According to MACE-MPA-0 (machine-learned potential), Bi1 Cs1 Na2 (Pmmn) (-0.5% [010] uniaxial strain) has a cell volume per atom of 41.4 Å^3/atom.
According to DFT-PBEsol, Ir1 Nb1 Ta1 V1 (F-43m) has a wavenumber of the lowest-lying optical phonon at the Brillouin zone centre (negative if imaginary) of 154.0 cm^-1.